Computed values

At the r2SCAN level, interstitial Br in zinc-blende GaP (in the lowest form on its migration path) (remark: not checked against measurements) shows a lowest principal value of the defect elastic dipole, q = +1, Fermi energy at the valence-band maximum (expansion positive) of 8.4 eV, an intermediate principal value of the elastic dipole tensor (positive = expansive) for charge state +1, Fermi level at the VBM of 9.2 eV and a highest elastic dipole principal value for the defect with charge +1, Fermi level at the top of the valence band (expansion positive) of 30.0 eV.
According to HSE06, interstitial S in cubic AsB (in the lowest form on its migration path) (remark: not checked against measurements) has an algebraically smallest eigenvalue of P_ij, the elastic dipole tensor, in the 0 charge state (positive if the crystal expands) of 7.1 eV, a middle principal value of the elastic dipole tensor P_ij at q = 0 (positive = expands the crystal) of 11.0 eV and a largest principal value of the elastic dipole tensor in charge state 0 (positive for lattice expansion) of 42.2 eV.
According to DD-r2SCAN, a pair made of B replacing Si and vanadium replacing Si in 4H-CSi (in its lowest form at each charge) (remark: not checked against measurements) has an algebraically smallest eigenvalue of P_ij, the elastic dipole tensor, in the 0 charge state (positive if the crystal expands) of -7.9 eV, a middle principal value of the elastic dipole tensor P_ij at q = 0 (positive = expands the crystal) of -6.5 eV and a largest principal value of the elastic dipole tensor in charge state 0 (positive for lattice expansion) of -5.4 eV.
According to HSE06, a pair made of Na replacing Cu and Zn replacing Cu in cuprite (Cu2O) (in its lowest form at each charge) (remark: not checked against measurements) has a lowest principal value of the defect elastic dipole, q = -1, Fermi energy at the valence-band maximum (expansion positive) of 4.8 eV, an intermediate principal value of the elastic dipole tensor (positive = expansive) for charge state -1, Fermi level at the VBM of 5.4 eV and a highest elastic dipole principal value for the defect with charge -1, Fermi level at the top of the valence band (expansion positive) of 6.6 eV.
At the r2SCAN level, a pair made of In replacing Ga and the Ga self-interstitial in wurtzite GaN (in its lowest form at each charge) (remark: not checked against measurements) shows a lowest principal value of the defect elastic dipole, q = +3, Fermi energy at the valence-band maximum (expansion positive) of 21.6 eV, an intermediate principal value of the elastic dipole tensor (positive = expansive) for charge state +3, Fermi level at the VBM of 30.9 eV and a highest elastic dipole principal value for the defect with charge +3, Fermi level at the top of the valence band (expansion positive) of 33.1 eV.
At the HSE06 level, a pair made of Y replacing Hf and interstitial H in ordered Hf0.5Zr0.5O2 (space group #7) (an ordered alloy, in its lowest form at each charge) (remark: the supercell may bias an open shell's anisotropy; not checked against measurements) shows a lowest principal value of the defect elastic dipole, q = +1, Fermi energy at the valence-band maximum (expansion positive) of 8.4 eV, an intermediate principal value of the elastic dipole tensor (positive = expansive) for charge state +1, Fermi level at the VBM of 14.0 eV and a highest elastic dipole principal value for the defect with charge +1, Fermi level at the top of the valence band (expansion positive) of 14.9 eV.
According to r2SCAN, N on O's site next to S on O's site in β-Ga2O3 (space group C2/m) (in its lowest form at each charge) (remark: not checked against measurements) has a lowest principal value of the defect elastic dipole, q = +3, Fermi energy at the valence-band maximum (expansion positive) of 6.6 eV, an intermediate principal value of the elastic dipole tensor (positive = expansive) for charge state +3, Fermi level at the VBM of 15.7 eV and a highest elastic dipole principal value for the defect with charge +3, Fermi level at the top of the valence band (expansion positive) of 29.1 eV.
At the DD-r2SCAN level, a pair made of Sc replacing Al and Zr replacing Al in wurtzite AlN (in its lowest form at each charge) (remark: not checked against measurements) shows a lowest principal value of the defect elastic dipole, q = +1, Fermi energy at the valence-band maximum (expansion positive) of 18.9 eV, an intermediate principal value of the elastic dipole tensor (positive = expansive) for charge state +1, Fermi level at the VBM of 21.9 eV and a highest elastic dipole principal value for the defect with charge +1, Fermi level at the top of the valence band (expansion positive) of 22.8 eV.
According to DD-r2SCAN, a pair made of La replacing Hf and interstitial H in monoclinic HfO2 (space group #14) (in its lowest form at each charge) (remark: not checked against measurements) has an algebraically smallest eigenvalue of P_ij, the elastic dipole tensor, in the 0 charge state (positive if the crystal expands) of 12.9 eV, a middle principal value of the elastic dipole tensor P_ij at q = 0 (positive = expands the crystal) of 23.1 eV and a largest principal value of the elastic dipole tensor in charge state 0 (positive for lattice expansion) of 24.8 eV.
At the r2SCAN level, a pair made of Y replacing Al and Y replacing Al in alpha-Al2O3 (in its lowest form at each charge) (remark: not checked against measurements) shows an algebraically smallest eigenvalue of P_ij, the elastic dipole tensor, in the 0 charge state (positive if the crystal expands) of 25.2 eV, a middle principal value of the elastic dipole tensor P_ij at q = 0 (positive = expands the crystal) of 48.4 eV and a largest principal value of the elastic dipole tensor in charge state 0 (positive for lattice expansion) of 50.5 eV.
According to r2SCAN, a pair made of Cu replacing Zn and Na replacing Zn in wurtzite OZn (in its lowest form at each charge) (remark: not checked against measurements) has a lowest principal value of the defect elastic dipole, q = -1, Fermi energy at the valence-band maximum (expansion positive) of 1.6 eV, an intermediate principal value of the elastic dipole tensor (positive = expansive) for charge state -1, Fermi level at the VBM of 3.9 eV and a highest elastic dipole principal value for the defect with charge -1, Fermi level at the top of the valence band (expansion positive) of 4.2 eV.
According to DD-r2SCAN, Ga on Si's site next to interstitial Cu in α-quartz SiO2 (space group P3221) (in its lowest form at each charge) (remark: not checked against measurements) has an algebraically smallest eigenvalue of P_ij, the elastic dipole tensor, in the 0 charge state (positive if the crystal expands) of 2.7 eV, a middle principal value of the elastic dipole tensor P_ij at q = 0 (positive = expands the crystal) of 4.0 eV and a largest principal value of the elastic dipole tensor in charge state 0 (positive for lattice expansion) of 7.6 eV.
At the HSE06 level, a pair made of the F self-interstitial and the F self-interstitial in fluorite CaF2 (in its lowest form at each charge) (remark: the supercell may bias an open shell's anisotropy; not checked against measurements) shows an algebraically smallest eigenvalue of P_ij, the elastic dipole tensor, in the 0 charge state (positive if the crystal expands) of 6.2 eV, a middle principal value of the elastic dipole tensor P_ij at q = 0 (positive = expands the crystal) of 8.9 eV and a largest principal value of the elastic dipole tensor in charge state 0 (positive for lattice expansion) of 11.3 eV.
At the DD-r2SCAN level, a pair made of Ga replacing Sn and Ga replacing Sn in tetragonal rutile O2Sn (in its lowest form at each charge) (remark: the pair may not be bound; not checked against measurements) shows a lowest principal value of the defect elastic dipole, q = -2, Fermi energy at the valence-band maximum (expansion positive) of -16.1 eV, an intermediate principal value of the elastic dipole tensor (positive = expansive) for charge state -2, Fermi level at the VBM of -9.2 eV and a highest elastic dipole principal value for the defect with charge -2, Fermi level at the top of the valence band (expansion positive) of -9.0 eV.
According to DD-r2SCAN, Sn on Ga's site next to Zn on Ga's site in zinc-blende GaAs (space group F-43m) (in its lowest form at each charge) has an algebraically smallest eigenvalue of P_ij, the elastic dipole tensor, in the 0 charge state (positive if the crystal expands) of 4.5 eV, a middle principal value of the elastic dipole tensor P_ij at q = 0 (positive = expands the crystal) of 4.8 eV and a largest principal value of the elastic dipole tensor in charge state 0 (positive for lattice expansion) of 5.0 eV.
At the r2SCAN level, S on Si's site next to Zn on Si's site in diamond cubic Si (space group Fd-3m) (in its lowest form at each charge) shows an algebraically smallest eigenvalue of P_ij, the elastic dipole tensor, in the 0 charge state (positive if the crystal expands) of -0.1 eV, a middle principal value of the elastic dipole tensor P_ij at q = 0 (positive = expands the crystal) of 0.2 eV and a largest principal value of the elastic dipole tensor in charge state 0 (positive for lattice expansion) of 0.2 eV.